Computed values

r2SCAN predicts that V₃MnFe₂ [No. 65] has a ΔHf of -0.12 eV atom⁻¹. r2SCAN gives Y₃Au₂Si₄ [No. 12] a reflectivity at 450 nm of 44 %, a reflectivity at 550 nm of 48 %, a reflectivity at 633 nm of 49 % and a reflectivity at 650 nm of 49 %.